compound & symmetry & case & method & result \\
\hline
AlSiCN & No. 156 & pressure: 4 GPa & LAK & volume 10.3 Å³/atom \\
Rb2WOCl5 & I4mm & +1.5% uniaxial strain along [001] & HSE06 & computed band gap 0.00 eV \\